At the DFT (LDA) level, Hf4SnSe6Te4 [P3m1, no. 156] (remark: doubtful: it includes the strain energy of another functional's geometry) shows a formation enthalpy of -0.95 eV/atom.

According to DFT (r2SCAN), FeCoNi4 [P21/m] has a formation enthalpy of -0.05 eV/atom.

According to hybrid DFT (HSE06), Na4WO5 [I4] has a formation enthalpy of -1.97 eV/atom.

According to SCAN, MgBePbSiAs4 [C2, no. 5] (remark: doubtful: it includes the strain energy of another functional's geometry) has a formation enthalpy of -0.20 eV/atom.

According to PET-OMat-S (machine-learned potential), Zr2Ti3Ge4 [P2_1/c, no. 14] has a formation enthalpy of -0.83 eV/atom.

According to PBEsol+D3, Mg2CdZnTe4 [C2, no. 5] has a formation enthalpy of -0.49 eV/atom.

According to DFT (r2SCAN), HfTaW2Ge2 [P4mm, no. 99] has a formation enthalpy of -0.20 eV/atom.

At the OFR2 level, Pb3Ge2Sn [I-4m2, no. 119] shows a formation enthalpy of 0.20 eV/atom.

According to r2SCAN+SOC, Ca2Pt2GaSn3 [Cm, no. 8] (remark: doubtful: it includes the strain energy of another functional's geometry) has a formation enthalpy of -0.78 eV/atom.

At the hybrid DFT (HSE06) level, Pb5SnSe3S3 [P4/mmm, no. 123] shows a formation enthalpy of -0.53 eV/atom.

According to MACE-MPA-0 (machine-learned potential), SiSe [Cmc2_1, no. 36] (remark: doubtful: it includes the strain energy of another functional's geometry) has a formation enthalpy of -0.27 eV/atom.

At the DFT (LDA) level, Hf4Se [Pm-3m, no. 221] (remark: doubtful: it includes the strain energy of another functional's geometry) shows a formation enthalpy of 0.06 eV/atom.

At the DFT (PBEsol) level, Mo2Fe3Co [P6_3/mmc, no. 194] shows a formation enthalpy of -0.06 eV/atom.

According to DFT (PBEsol), AuGe4 [P3_121, no. 152] has a formation enthalpy of 0.14 eV/atom.

According to r2SCAN+rVV10, Y4CoNi3Ga8 [Cm, no. 8] has a formation enthalpy of -0.67 eV/atom.

According to WC, CsNaTlPO4 [I-4, no. 82] has a formation enthalpy of -1.97 eV/atom.

At the DFT (r2SCAN) level, Mn3GaVSe8 [R3m, no. 160] (remark: doubtful: it includes the strain energy of another functional's geometry) shows a formation enthalpy of -0.68 eV/atom.

According to hybrid DFT (HSE06), PdAg2O [Cmcm, no. 63] (remark: doubtful: it includes the strain energy of another functional's geometry) has a formation enthalpy of -0.13 eV/atom.

According to DFT (LDA), MnRh2S4 [Fd-3m] (remark: doubtful: it includes the strain energy of another functional's geometry) has a formation enthalpy of -0.66 eV/atom.

According to PET-MAD-S 1.6 (machine-learned potential), K2GaBSe4 [Ama2] has a formation enthalpy of -0.89 eV/atom.

According to MS-PBEl, Co2CuPtIr2Si6 [Pm] (remark: doubtful: it includes the strain energy of another functional's geometry) has a formation enthalpy of -0.28 eV/atom.

At the MACE-MPA-0 (machine-learned potential) level, Hg2ZnTe3 [I4/mmm, no. 139] shows a formation enthalpy of -0.08 eV/atom.

At the GAM level, Ag2CuGeSe4 [I-4, no. 82] (remark: doubtful: it includes the strain energy of another functional's geometry) shows a formation enthalpy of -0.09 eV/atom.

At the hybrid DFT (HSE06) level, Na2ZnSnCl6 [R3, no. 146] (remark: doubtful: it includes the strain energy of another functional's geometry) shows a formation enthalpy of -1.40 eV/atom.

At the DFT (r2SCAN) level, Cr2AlC [R3m] shows a formation enthalpy of -0.08 eV/atom.

According to vdW-DF-C09, Au5BiS4 [P-1, no. 2] (remark: doubtful: it includes the strain energy of another functional's geometry) has a formation enthalpy of -0.01 eV/atom.

At the PET-OMat-S (machine-learned potential) level, Pt5Cu2Al7 [Cmmm, no. 65] shows a formation enthalpy of -0.75 eV/atom.

At the SevenNet-l3i5 (machine-learned potential) level, PbCd2ZnSe4 [Pm, no. 6] shows a formation enthalpy of -0.57 eV/atom.

According to DFT (LDA), In4BiSe3 [I4/mmm, no. 139] (remark: doubtful: it includes the strain energy of another functional's geometry) has a formation enthalpy of -0.34 eV/atom.

According to SOGGA, Sn3Se2Te [P-3m1, no. 164] (P-3m1 before relaxation) (remark: doubtful: it includes the strain energy of another functional's geometry) has a formation enthalpy of -0.39 eV/atom.

According to DFT (LDA), Mg4ZrTaFe2Rh8 [I4/mmm, no. 139] (remark: doubtful: it includes the strain energy of another functional's geometry) has a formation enthalpy of -0.45 eV/atom.

According to MACE-MPA-0 (machine-learned potential), Cd2SeO [P-4m2, no. 115] has a formation enthalpy of -0.82 eV/atom.